Simulation summary

Ti₆InBi (No. 187) by HSE (remark: doubtful: the cell and its end members may not have kept one structure) → E_mix (ref. Ti₃In and Ti₃Bi, both P63/mmc) -6.460 meV atom⁻¹